First-principles data

According to DFT-PBEsol, boron incorporated on the nitrogen sublattice (4-fold site) in tetragonal hafnium nitride (Hf4N5) (space group I4/m) (substitution level 1/20) has a density of states within about 0.4 eV of the Fermi level of 0.197 states/eV per atom.
According to DFT-PBEsol, the (010) surface of monoclinic hafnium tungsten carbide (HfW3C4) (space group C2/m) (6.2 Å thick) has a surface energy of 2.99 J/m².
According to DFT-r2SCAN, monoclinic Cr3Pd7 intermetallic (space group C2/m) (remark: not the ground state) has a volume of 14.8 Å³ per atom.
According to BEEF-vdW, a neutral vacant bismuth site (site 2 of 4) in tetragonal Ca4Ag3Bi8 intermetallic (space group P-4m2) (supercell size: 30 atoms) has a density of states within about 0.4 eV of the Fermi level of 0.469 states/eV per atom.
According to DFT-r2SCAN, the (010) surface of monoclinic barium lanthanum sulfide (Ba3LaS4) (space group P2/c) (8.7 Å thick) has a mean distance to the nearest neighbour of 2.969 Å, a distance between the film's outermost nuclei of 6.423 Å and a shortest distance between two atoms of 2.852 Å.
At the DFT-r2SCAN level, the (010) surface of orthorhombic magnesium lead sulfide (MgPb2S3) (space group Immm) (11.5 Å thick) shows a surface energy of 0.15 J/m².
According to LDA+SOC, orthorhombic cobalt copper chromium sulfide (CoCuCrS4) (space group P222) has a net magnetic moment of 0.25 μB per atom.
According to DFT-PBEsol, the (110) surface of Co2NiAg (space group P4mm) (7.3 Å film) has a work function of 4.72 eV.
At the HISS level, the (001) surface of Au12Ge (space group Im-3) (3.8 Å film) (remark: doubtful) shows a density of states within about 0.2 eV of the Fermi level of 0.331 states/eV per atom.
At the PET-OMAD-S (machine-learned potential) level, Zr2AuAg (space group P4mm) (remark: without LO-TO splitting) shows a highest zone-center phonon frequency of 210 cm⁻¹.
At the r²SCAN+rVV10 level, the (001) surface of tetragonal CrPd4 intermetallic (space group I4/m) (7.7 Å thick) (remark: not the ground state) shows a net magnetic moment of 0.72 μB per atom.
At the DFT-PBEsol level, a film, in (110) orientation, of calcium lanthanum sulfide (CaLaS2) (thickness ≈ 12 Å, indexed as {100} in the underlying cubic cell, Sr substituted for the outermost Ca) shows a density of states within about 0.2 eV of the Fermi level of 0.348 states/eV per atom.
According to MACE-MPA-0 (machine-learned potential), a neutral vacant yttrium site in tetragonal YZr2Ni9 intermetallic (space group P4/mmm) (48 atoms per supercell, pure elements as reference) has a formation energy of 2.93 eV.
According to DFT-HSE06, FeSbSe (space group P21/c) has a computed band gap of 1.17 eV.
At the N12-SX level, the (11-20) surface of trigonal InAl3As3Sb (space group P3m1) (4.2 Å thick) shows a computed band gap of 2.47 eV.
According to DFT-HSE06, a film, in (10-10) orientation, of CaBi intermetallic (ca. 13 Å thick, outermost calcium exchanged for barium) has a computed band gap of 0.00 eV.
At the DFT-r2SCAN level, orthorhombic cesium magnesium cadmium arsenide (CsMg2Cd2As3) (space group Pmmm) shows a computed widest gap near the Fermi level of 1.079 eV and a computed gap between filled and empty levels of 1.079 eV.
At the DFT-PBEsol level, zinc incorporated on the platinum sublattice (site 3 of 4) in tetragonal Pt9Pd2Au intermetallic (space group P4/mmm) (substitution level 1/36) shows a substitution energy of -1.21 eV.
According to PET-OMAD-S (machine-learned potential), tetragonal IrRh2Pt intermetallic (space group P4/mmm) (remark: without LO-TO splitting) has a highest zone-center phonon frequency of 227 cm⁻¹.
At the DFT-HSE06 level, a neutral vacant zinc site (site 2 of 4) in monoclinic Mg4LaZn8 intermetallic (space group C2/m) (26 atoms per supercell, pure elements as reference) (remark: doubtful: it includes the strain energy of another functional's geometry) shows a formation energy of 1.06 eV.
At the DFT-PBEsol level, monoclinic yttrium iridium silicide (Y2IrSi) (space group C2) shows a density of states within about 0.4 eV of the Fermi level of 0.718 states/eV per atom.
At the WC level, tetragonal Mg6InAl intermetallic (space group P4/mmm) shows a density of states within about 0.4 eV of the Fermi level of 0.420 states/eV per atom.
According to DFT-r2SCAN, tin incorporated on the germanium sublattice in cubic yttrium iridium germanide (Y4Ir7Ge6) (space group Im-3m) (Sn doping level: 16.7%) has a lattice constant a of 8.424 Å, a mean distance from the doped site to its 5 nearest neighbours of 2.722 Å and a change in volume per atom of 2.325 %.
At the r²SCAN+rVV10 level, the (100) surface of tetragonal niobium nickel silicide (NbNiSi) (space group P4/nmm) (5.3 Å thick) shows a density of states within about 0.2 eV of the Fermi level of 0.871 states/eV per atom.